Compound	Space group	Case	Theory	Shortest P-Ni distance [Å]	Shortest P-Al distance [Å]	Distance of P from the nearest ideal Al site [Å]
nickel monoaluminide	#221	P in an interstitial position, most stable site, P next to 4 Ni and 4 Al	r²SCAN	2.07	2.15	1.54